{"compound": "α-cristobalite SiO2(101) with 4.9 single silanols per nm²", "system": "C atom (in a molecule with no bond to the surface; bonded to H and 2 C) of intact adsorbed 2,2,6,6-tetramethyl-3,5-heptanedione (enol), coverage 0.61 per nm²", "method": "HSE06 ΔSCF on r²SCAN+rVV10 geometries", "remark": "not checked against measurements", "core-level C 1s binding-energy shift (relative to C bonded to H and 2 C in gaseous Hthd) [eV]": 0.48}